Q: What does r2SCAN give for an O atom (bonded to 2 Ga and 1 Zn; 3.72 Å from the defect) at an O vacancy holding two H (charge +2; as one H on metal and a hydroxyl; the missing O was bonded to 2 In and 1 Zn; nearest metals In at 2.1 Å, In at 2.1 Å, Zn at 2.6 Å, Zn at 3.6 Å and Zn at 3.6 Å) in low-density non-crystalline InGaZnO4 (mass density 5.53 g/cm³) (remark: such values missed their lab check; a learned potential made the glass)?
A: The ¹⁷O quadrupolar coupling constant C_Q is 5.26 MHz and the quadrupolar asymmetry parameter ηQ is 0.64.